First-principles data

Crystal, Space group, Method, Remark, Result
Ni12Sn3Bi, P4/mmm, DFT-r2SCAN, -, atomic volume 12.8 Å3/atom
Mg2Au8Ga, Immm, DFT-r2SCAN, -, atomic volume 17.7 Å3/atom
Ta2Ni3Ru3, Pmmm, DFT-r2SCAN, -, "volume dependence of the magnetic moment, ∂ln m/∂ln V 9.64; hydrostatic bulk modulus 267 GPa"
intermetallic CaLa3Ru, Pmmm, DFT-r2SCAN, -, density of electronic states at ε_F 1.08 per eV per atom
C4H14Cl4N2Pd, P21/c, r2SCAN + SOC, -, valence-band spin splitting 0.00 meV; spin-splitting coefficient α_VB 0.00 eV Å; magnitude of the conduction-band spin splitting 0.00 meV; conduction-band spin-splitting coefficient α 0.00 eV Å
Sr(BF4)2, C2/m, DFT-r2SCAN, -, K/G 3.22; speed of longitudinal sound waves 4.51 km/s; transverse wave speed c_T 2.12 km/s; mean sound speed 2.38 km/s; Debye temp. 315 K; theoretical minimum κ_L 0.96 W/mK
Cu2VBr6, C2/c, r2SCAN+U+rVV10, -, plasma energy ħω_p 0.27 eV; Fermi-surface rms average of v_F 0.84 ×10⁵ m/s; ρ_0λ product 626 ×10⁻¹⁶ Ω m²; lowest plasma frequency ω_p 0.20 eV; largest principal plasma frequency 0.31 eV; ρλ along the most favorable axis 497 ×10⁻¹⁶ Ω m²
lithium silver zinc fluoride (Li2AgZnF8), Cmmm, DFT-r2SCAN, -, CIE 1976 lightness 44; CIE a* 3; yellowness (b*) 7; C* (CIELAB color) 7
lanthanum gallium aluminum oxide (La8GaAl7O24), Pm-3m, DFT-r2SCAN, -, minimum aluminum–oxygen bond distance d_min 1.86 Å; minimum gallium–oxygen bond distance d_min 1.94 Å; minimum lanthanum–oxygen bond distance d_min 2.68 Å
Ca2MnIr2, Immm, DFT-r2SCAN, -, 3d-projected electron count per Mn site in the occupied bands 5.5; centre of gravity of the occupied Mn 3d states with respect to the Fermi energy -3.11 eV; 5d-projected electron count per Ir site in the occupied bands 8.4; centre of gravity of the occupied Ir 5d states with respect to the Fermi energy -2.49 eV
Ba2Pd6SnB, R-3m, DFT-r2SCAN, -, 400–700 nm absorption cross section per volume of a sphere in water in the small-particle limit 23 μm²/μm³; 700–1350 nm absorption cross section per volume of a sphere in water in the small-particle limit 8.9 μm²/μm³
rubidium uranium molybdenum oxide (Rb2U3MoO12), C2/m, r2SCAN+U, -, conduction-band density-of-states effective mass 4.5 m0; CB effective density of states at room temperature 2.4e+20 per cm³; separation between the lowest conduction band and the next one of the same spin 0.06 eV; energy offset to the CBM of the other spin channel 0.11 eV; hole effective mass 2.0 m0; hole DOS mass m_dh 1.2 m0
intermetallic Mg5TiIr6, Immm, DFT-r2SCAN, -, real relative permittivity (n² − k²) at 633 nm 0.51; imaginary part of the dielectric constant at a wavelength of 633 nm 15
lithium thulium germanide (Li2Tm3Ge3), Cmcm, DFT-r2SCAN, -, density of electronic states at ε_F 0.22 per eV per atom
Th5Ge4As, I4/m, DFT-r2SCAN, -, interband ε_2 at 0.5 eV 4.5; interband ε_2 at 0.75 eV 9.2; interband ε_2 at 1 eV 17; interband ε_2 at 1.25 eV 19; interband ε_2 at 1.5 eV 16; interband ε_2 at 2 eV 12
intermetallic SrCaAg2, Pmma, DFT-r2SCAN, -, calculated band-gap energy 0.00 eV
CaYAgSe2S, Cmcm, DFT-r2SCAN, -, electric field gradient V_zz at Ag 2.50 ×10²¹ V/m²; silver electric field gradient (EFG) asymmetry parameter 0.10; electric field gradient V_zz at Ca -1.35 ×10²¹ V/m²; calcium electric field gradient (EFG) asymmetry parameter 0.76; size of the Ca NMR quadrupolar coupling C_Q 1.34 MHz; highest Ca NQR frequency 0.269 MHz
SrPd3Te, I4mm, DFT-r2SCAN, -, spectral position of the reflectivity minimum 690 nm; reflectivity at the dip 44 %
Li2TlMnCl8, P-1, r2SCAN+U, -, atomic volume 23.5 Å3/atom
intermetallic CeMg2Ni9, R-3m, DFT-r2SCAN, -, bulk elastic modulus 148 GPa
intermetallic Cs2MgCdBi2, P-4m2, r2SCAN+rVV10, -, hull distance 0.0 meV atom⁻¹; cohesive energy of the solid 2.18 eV per atom; mass per unit volume 6.04 g/cm³; DFT+SOC formation energy -0.533 eV per atom
copper manganese chromium selenide (CuMnCrSe4), Imma, DFT-r2SCAN, -, 3d-projected electron count per Cu site in the occupied bands 9.7; centre of gravity of the occupied Cu 3d states with respect to the Fermi energy -2.38 eV; 3d-projected electron count per Mn site in the occupied bands 5.3; centre of gravity of the occupied Mn 3d states with respect to the Fermi energy -3.58 eV; 3d-projected electron count per Cr site in the occupied bands 4.7; centre of gravity of the occupied Cr 3d states with respect to the Fermi energy -2.36 eV
calcium silver plutonium sulfide (CaAg2PuS4), I-4m2, DFT-r2SCAN, -, electronic density of states N(E_F) with SO coupling 0.41 per eV per atom
Sc3Ru2Cu, P4/mmm, DFT-r2SCAN, "metallic, and in good metals electrons carry most of the heat", κ_el at room temperature from the Wiedemann–Franz relation 72 W/mK; K/G 2.28; speed of longitudinal sound waves 5.46 km/s; transverse wave speed c_T 2.87 km/s; mean sound speed 3.21 km/s; Debye temp. 376 K; theoretical minimum κ_L 0.96 W/mK